First-principles data

compound; case; method; remark; net spin on all the Al atoms [electrons]; net spin on all the Ga atoms [electrons]; net spin on all the O atoms [electrons]
sapphire (Al2O3); pair made of a substitutional Ga impurity at the Al site and a native O interstitial, charge state -1, total spin 1/2, approximate point group C1; DD-PBE0 on HSE06 geometries; this charge is never the stable one; -0.03; 0.00; 1.02